Computed values

I-42m Cu2CdSiTe4(001) on P63/mmc MoTe2(0001) by r2SCAN+rVV10 -> work of separation 0.329 J/m², shortest distance across 2.63 Å, interface dipole 0.360 eV